[r2SCAN with HSE06 band edges] alpha-Al₂O₃ in R3̄c, no. 167, Ag_Al (remark: less sure for a partly filled d or f shell; the host's gap may be too narrow): charge-state transition level (+2/+1) referenced to the VBM = 1.17 eV, charge-state transition level (+2/+1) under the CBM = 6.94 eV, charge-state transition level (+1/0) referenced to the VBM = 1.78 eV, charge-state transition level (+1/0) under the CBM = 6.33 eV, charge-state transition level (0/−1) referenced to the VBM = 3.29 eV, charge-state transition level (0/−1) under the CBM = 4.82 eV